First-principles data

[DFT-r2SCAN] Ti4CBi2 (Pbam): electron occupation of the 3d subshell per titanium atom = 2.9, Ti 3d-band center vs. E_F (occupied states) = -1.90 eV, electron occupation of the 2p subshell per carbon atom = 3.4, C 2p-band center vs. E_F (occupied states) = -3.76 eV, electron occupation of the 6s subshell per bismuth atom = 1.7, Bi 6s-band center vs. E_F (occupied states) = -11.71 eV
[DFT-r2SCAN] monoclinic intermetallic HfNb2Mo8 (C2/m): electron occupation of the 5d subshell per hafnium atom = 3.0, Hf 5d-band center vs. E_F (occupied states) = -2.15 eV, electron occupation of the 4d subshell per niobium atom = 4.2, Nb 4d-band center vs. E_F (occupied states) = -2.25 eV, electron occupation of the 4d subshell per molybdenum atom = 5.2, Mo 4d-band center vs. E_F (occupied states) = -2.41 eV
[DFT-r2SCAN] tetragonal Mn2Ir5SiB2 (P4/mbm): electron occupation of the 2p subshell per boron atom = 2.6, B 2p-band center vs. E_F (occupied states) = -5.95 eV
[DFT-r2SCAN] Mg3Ni2Ir3B (P-62m): electron occupation of the 3d subshell per nickel atom = 9.0, Ni 3d-band center vs. E_F (occupied states) = -1.77 eV, electron occupation of the 5d subshell per iridium atom = 8.3, Ir 5d-band center vs. E_F (occupied states) = -2.87 eV, electron occupation of the 2p subshell per boron atom = 2.7, B 2p-band center vs. E_F (occupied states) = -4.97 eV
[DFT-r2SCAN] EuGdMg2 (P4/mmm): electron occupation of the 5d subshell per europium atom = 2.0, Eu 5d-band center vs. E_F (occupied states) = -1.30 eV, electron occupation of the 4f subshell per europium atom = 6.9, Eu 4f-band center vs. E_F (occupied states) = -0.46 eV, electron occupation of the 5d subshell per gadolinium atom = 2.6, Gd 5d-band center vs. E_F (occupied states) = -1.18 eV
[DFT-r2SCAN] Ce2SnS5 (Pbam): electron occupation of the 5d subshell per cerium atom = 1.7, electron occupation of the 4f subshell per cerium atom = 1.2, Ce 4f-band center vs. E_F (occupied states) = -0.36 eV, electron occupation of the 5s subshell per tin atom = 1.2, Sn 5s-band center vs. E_F (occupied states) = -8.66 eV, electron occupation of the 5p subshell per tin atom = 1.9
[DFT-r2SCAN] hexagonal intermetallic La3AgAl3Sn2 (P-62m): electron occupation of the 5d subshell per lanthanum atom = 2.2, La 5d-band center vs. E_F (occupied states) = -2.11 eV, electron occupation of the 4f subshell per lanthanum atom = 0.1, La 4f-band center vs. E_F (occupied states) = -1.55 eV, electron occupation of the 4d subshell per silver atom = 9.7, Ag 4d-band center vs. E_F (occupied states) = -5.64 eV
[DFT-r2SCAN] tetragonal intermetallic Ca2Pt4InSn3 (P-4m2): electron occupation of the 5d subshell per platinum atom = 9.2, Pt 5d-band center vs. E_F (occupied states) = -3.44 eV, electron occupation of the 5s subshell per indium atom = 1.2, In 5s-band center vs. E_F (occupied states) = -5.96 eV, electron occupation of the 5p subshell per indium atom = 2.3, In 5p-band center vs. E_F (occupied states) = -3.48 eV
[DFT-r2SCAN] Fe4Ni15As (P4/mmm): electron occupation of the 4p subshell per arsenic atom = 3.8, As 4p-band center vs. E_F (occupied states) = -5.68 eV
[DFT-r2SCAN] hexagonal Na3Ca4(PO4)3(TeO3) (P6_3): electron occupation of the 3p subshell per phosphorus atom = 1.1, P 3p-band center vs. VBM (occupied states) = -4.71 eV, electron occupation of the 5s subshell per tellurium atom = 1.3, Te 5s-band center vs. VBM (occupied states) = -7.26 eV, electron occupation of the 5p subshell per tellurium atom = 1.9, Te 5p-band center vs. VBM (occupied states) = -3.32 eV
[DFT-r2SCAN] tetragonal intermetallic Sc5NiAu4 (P4/mmm): electron occupation of the 3d subshell per scandium atom = 1.9, Sc 3d-band center vs. E_F (occupied states) = -2.36 eV, electron occupation of the 3d subshell per nickel atom = 8.9, Ni 3d-band center vs. E_F (occupied states) = -1.94 eV, electron occupation of the 5d subshell per gold atom = 9.6, Au 5d-band center vs. E_F (occupied states) = -5.25 eV
[r2SCAN+rVV10] monoclinic platinum iridium telluride (PtIr2Te6) (C2/m): electron occupation of the 5d subshell per platinum atom = 8.8, Pt 5d-band center vs. E_F (occupied states) = -4.39 eV, electron occupation of the 5d subshell per iridium atom = 8.0, Ir 5d-band center vs. E_F (occupied states) = -3.29 eV, electron occupation of the 5s subshell per tellurium atom = 1.9, Te 5s-band center vs. E_F (occupied states) = -12.21 eV
[DFT-r2SCAN] tetragonal intermetallic Ba2CaGa3Sn4 (P-4m2): electron occupation of the 5s subshell per tin atom = 1.5, Sn 5s-band center vs. E_F (occupied states) = -7.02 eV, electron occupation of the 5p subshell per tin atom = 3.0, Sn 5p-band center vs. E_F (occupied states) = -2.44 eV
[r2SCAN+rVV10] PdPt2Br6 (C2/c): electron occupation of the 4d subshell per palladium atom = 9.0, Pd 4d-band center vs. VBM (occupied states) = -2.07 eV, electron occupation of the 5d subshell per platinum atom = 8.7, Pt 5d-band center vs. VBM (occupied states) = -2.06 eV, electron occupation of the 4p subshell per bromine atom = 5.2, Br 4p-band center vs. VBM (occupied states) = -3.33 eV
[r2SCAN+rVV10] tetragonal Ca4Sb2Te (I-42d): electron occupation of the 5s subshell per antimony atom = 1.8, Sb 5s-band center vs. VBM (occupied states) = -8.43 eV, electron occupation of the 5p subshell per antimony atom = 5.0, Sb 5p-band center vs. VBM (occupied states) = -1.45 eV, electron occupation of the 5s subshell per tellurium atom = 1.9, Te 5s-band center vs. VBM (occupied states) = -11.28 eV
[DFT-r2SCAN] hexagonal dysprosium aluminum carbide (DyAl3C3) (P6_3/mmc): electron occupation of the 5d subshell per dysprosium atom = 2.0, electron occupation of the 3p subshell per aluminum atom = 1.5, electron occupation of the 2p subshell per carbon atom = 3.7, C 2p-band center vs. VBM (occupied states) = -2.96 eV
[DFT-r2SCAN] tetragonal scandium hafnium gold nitride (ScHf2AuN) (P4/mmm): electron occupation of the 3d subshell per scandium atom = 1.8, Sc 3d-band center vs. E_F (occupied states) = -2.44 eV, electron occupation of the 5d subshell per hafnium atom = 2.9, Hf 5d-band center vs. E_F (occupied states) = -2.71 eV, electron occupation of the 5d subshell per gold atom = 9.5, Au 5d-band center vs. E_F (occupied states) = -5.14 eV
[r2SCAN+rVV10] rhombohedral ordered In0.5Al0.5As (R3m): electron occupation of the 5s subshell per indium atom = 1.0, In 5s-band center vs. VBM (occupied states) = -5.97 eV, electron occupation of the 5p subshell per indium atom = 1.7, electron occupation of the 3p subshell per aluminum atom = 1.7, electron occupation of the 4s subshell per arsenic atom = 1.5, As 4s-band center vs. VBM (occupied states) = -10.86 eV
[DFT-r2SCAN] tetragonal intermetallic ScMg3Pt12 (P4/mmm): electron occupation of the 3d subshell per scandium atom = 1.9, Sc 3d-band center vs. E_F (occupied states) = -3.10 eV, electron occupation of the 5d subshell per platinum atom = 9.0, Pt 5d-band center vs. E_F (occupied states) = -3.33 eV
[DFT-r2SCAN] hexagonal cobalt tantalum sulfide (Co2Ta9S6) (P-62m): electron occupation of the 3d subshell per cobalt atom = 7.7, Co 3d-band center vs. E_F (occupied states) = -2.67 eV, electron occupation of the 5d subshell per tantalum atom = 4.0, Ta 5d-band center vs. E_F (occupied states) = -3.03 eV, electron occupation of the 3p subshell per sulfur atom = 4.4, S 3p-band center vs. E_F (occupied states) = -5.14 eV
[r2SCAN+U] monoclinic PbMo3O6(PO4)2 (P2_1/m): electron occupation of the 3p subshell per phosphorus atom = 1.0, P 3p-band center vs. VBM (occupied states) = -6.71 eV, electron occupation of the 2p subshell per oxygen atom = 4.9, O 2p-band center vs. VBM (occupied states) = -4.10 eV
[r2SCAN+U] eveite (Mn2(AsO4)(OH)): electron occupation of the 4p subshell per arsenic atom = 1.2, As 4p-band center vs. VBM (occupied states) = -6.27 eV, electron occupation of the 2p subshell per oxygen atom = 5.1, O 2p-band center vs. VBM (occupied states) = -4.19 eV
[DFT-r2SCAN] tetragonal platinum thallium phosphide (Pt5TlP) (P4/mmm): electron occupation of the 5d subshell per platinum atom = 8.9, Pt 5d-band center vs. E_F (occupied states) = -3.46 eV, electron occupation of the 6s subshell per thallium atom = 1.3, Tl 6s-band center vs. E_F (occupied states) = -7.65 eV, electron occupation of the 6p subshell per thallium atom = 2.1, Tl 6p-band center vs. E_F (occupied states) = -4.64 eV
[DFT-r2SCAN] UMnGa5 (P4/mmm): electron occupation of the 6d subshell per uranium atom = 3.2, U 6d-band center vs. E_F (occupied states) = -3.17 eV, electron occupation of the 5f subshell per uranium atom = 2.9, U 5f-band center vs. E_F (occupied states) = -0.76 eV, electron occupation of the 3d subshell per manganese atom = 5.7, Mn 3d-band center vs. E_F (occupied states) = -2.37 eV
[DFT-r2SCAN] monoclinic ordered RhSb0.25As0.75 (Pm): electron occupation of the 4d subshell per rhodium atom = 8.3, Rh 4d-band center vs. E_F (occupied states) = -3.20 eV, electron occupation of the 5s subshell per antimony atom = 1.6, Sb 5s-band center vs. E_F (occupied states) = -10.58 eV, electron occupation of the 5p subshell per antimony atom = 3.1, Sb 5p-band center vs. E_F (occupied states) = -4.64 eV
[DFT-r2SCAN] Ti3Nb2Co2 (C2/m): electron occupation of the 3d subshell per titanium atom = 2.9, Ti 3d-band center vs. E_F (occupied states) = -1.91 eV, electron occupation of the 4d subshell per niobium atom = 4.4, Nb 4d-band center vs. E_F (occupied states) = -2.02 eV, electron occupation of the 3d subshell per cobalt atom = 7.9, Co 3d-band center vs. E_F (occupied states) = -2.42 eV
[DFT-r2SCAN] Sc8HfZr2 (C2/m): electron occupation of the 3d subshell per scandium atom = 1.8, Sc 3d-band center vs. E_F (occupied states) = -0.93 eV, electron occupation of the 5d subshell per hafnium atom = 3.2, Hf 5d-band center vs. E_F (occupied states) = -1.12 eV, electron occupation of the 4d subshell per zirconium atom = 3.3, Zr 4d-band center vs. E_F (occupied states) = -1.05 eV
[r2SCAN+rVV10] monoclinic Tl3BiI4Br2 (C2): electron occupation of the 5p subshell per iodine atom = 5.2, I 5p-band center vs. VBM (occupied states) = -1.63 eV, electron occupation of the 4p subshell per bromine atom = 5.4, Br 4p-band center vs. VBM (occupied states) = -2.24 eV
[r2SCAN+U] orthorhombic calcium manganese oxide (Ca2Mn2O5) (Ima2): electron occupation of the 3d subshell per manganese atom = 5.0, Mn 3d-band center vs. E_F (occupied states) = -4.18 eV, electron occupation of the 2p subshell per oxygen atom = 5.2, O 2p-band center vs. E_F (occupied states) = -3.79 eV
[r2SCAN+U] monoclinic potassium calcium plutonium oxide (K3CaPu2O9) (Cm): electron occupation of the 3p subshell per potassium atom = 6.0, K 3p-band center vs. VBM (occupied states) = -12.34 eV, electron occupation of the 6d subshell per plutonium atom = 1.6, Pu 6d-band center vs. VBM (occupied states) = -3.69 eV, electron occupation of the 5f subshell per plutonium atom = 4.7, Pu 5f-band center vs. VBM (occupied states) = -2.46 eV
[DFT-r2SCAN] monoclinic Na2Th(PO4)2 (C2/c): electron occupation of the 6d subshell per thorium atom = 1.4, Th 6d-band center vs. VBM (occupied states) = -3.54 eV, electron occupation of the 5f subshell per thorium atom = 0.6, Th 5f-band center vs. VBM (occupied states) = -2.13 eV, electron occupation of the 3p subshell per phosphorus atom = 1.0, P 3p-band center vs. VBM (occupied states) = -4.76 eV
[DFT-r2SCAN] hexagonal praseodymium zirconium nickel arsenide (Pr5Zr3Ni16As12) (P-62m): electron occupation of the 5d subshell per praseodymium atom = 2.4, Pr 5d-band center vs. E_F (occupied states) = -3.06 eV, electron occupation of the 4d subshell per zirconium atom = 3.2, Zr 4d-band center vs. E_F (occupied states) = -3.04 eV, electron occupation of the 3d subshell per nickel atom = 8.9, Ni 3d-band center vs. E_F (occupied states) = -2.00 eV